DFT results

MACE-MPA-0 (machine-learned potential) gives GaKH2 [Cmcm, No. 63] a K_0 of 19 GPa.

HSE06 predicts that ordered VSi0.25Ge0.75 [R3, No. 146] has a K_0 of 183 GPa.

PBEsol predicts that LiCsSe [P4/nmm, No. 129] has a K_0 of 21 GPa.

PBEsol gives Ti6Ta3ZrHf2 [Cmmm, No. 65] a K_0 of 123 GPa.

MACE-MPA-0 (machine-learned potential) gives ordered Hf0.5Zr0.5TaGe [I4mm, No. 107] a K_0 of 156 GPa.

PBEsol gives Pb2SrF6 [Immm, No. 71] a K_0 of 75 GPa.

MACE-MPA-0 (machine-learned potential) predicts that RuOsMg2O8 [P2, No. 3] has a K_0 of 113 GPa.

Hartree-Fock predicts that Ag2Sr2AsPO8 [Amm2, No. 38] has a K_0 of 73 GPa.

MACE-MPA-0 (machine-learned potential) gives Zn2AlBiO6 [R3] a K_0 of 147 GPa.

HSE06 predicts that ordered Mg0.75Cd0.25S0.25Te0.75 [R3m, No. 160] has a K_0 of 42 GPa.

PBEsol predicts that KRbAuBr3Cl [Pm] has a K_0 of 12 GPa.

PET-MAD-S 1.6 (machine-learned potential) predicts that LaAgF4 [P4/mmm] has a K_0 of 72 GPa.

MACE-MPA-0 (machine-learned potential) predicts that AgMo3 [Immm, No. 71] has a K_0 of 181 GPa.

PBEsol predicts that TaSnK2O6 [Fm-3m, No. 225] has a K_0 of 161 GPa.

PBEsol predicts that Mo5Ta2Nb [I4/mmm, No. 139] has a K_0 of 251 GPa.

HSE06 predicts that WPb2O5 [C2/c, No. 15] has a K_0 of 75 GPa.

MACE-MPA-0+D3(BJ) (machine-learned potential) gives BeHg2Se3 [Cmc21] a K_0 of 60 GPa.

rev-vdW-DF2 gives InSi2HS [P3m1, No. 156] a K_0 of 30 GPa.

HSE06 predicts that SnTaSe2 [P-6m2, No. 187] has a K_0 of 68 GPa.

PBEsol predicts that SnPbSSe [R-3m, No. 166] has a K_0 of 57 GPa.

PBEsol gives AlZnNi [Pmmm, No. 47] a K_0 of 119 GPa.

optPBE-vdW predicts that CaSiTeO6 [P312, No. 149] has a K_0 of 119 GPa.

PBEsol gives Cd6MgSe6Te [R3m, No. 160] a K_0 of 49 GPa.

PET-OMAD-S (machine-learned potential) gives CuAuSrSi2 [I-4m2, No. 119] a K_0 of 91 GPa.